Within BEEF-vdW on rev-vdW-DF2 geometries, an ordered monolayer of the alcohol C8H18O (R-OH → RO* + H*, R = octyl, H* on a surface anion) on bare AlN(10-10) (3.24 molecules per nm², 1 per cell) (remark: this kind of calculation missed its lab check; such changes were mostly too negative) is found to have a surface-dipole contribution to the work function change on coating (vacuum-level step, no band bending) of 0.19 eV. the product complex of the gas-phase protolysis PtF6 + (CH3)2NNH2 → Pt(CH3N(CH3)NH)F5 + HF (triplet multiplicity) was studied in r²SCAN-D4//ωB97X-D3(BJ) (remark: not checked against measurements; strong spin-orbit coupling is left out), where its enthalpy relative to the separated reactants at 298 K equals -339.4 kJ/mol. polar orthorhombic Hf0.5Zr0.5O2 (space group Pca2_1) with 6.25% of the cations replaced by Sr and 12.5% by Ta (fully relaxed Hf13Zr13Ta4Sr2O64 supercell, one special quasi-random structure) was studied in LDA, where its orientationally averaged static dielectric constant, clamped cell equals 25.6, its low-frequency dielectric constant along [100], the long axis, at constant strain equals 21.4, its b-axis static k value at fixed strain equals 29.0 and its ε_33^S (static, polar axis c) equals 26.5. Within HSE06, Ge replacing Si paired with N replacing O (Ge_{Si}–N_{O}) in alpha-quartz silicon dioxide [P3_221] (most favourable atomic arrangement for each defect charge) (remark: not checked against measurements) is found to have a relaxation volume ΔV_rel of the +1 charge state, Fermi energy at the valence band edge of 4.0 Å³ and a relaxation volume ΔV_rel of the +1 charge state, Fermi energy at the conduction band edge of 20.9 Å³.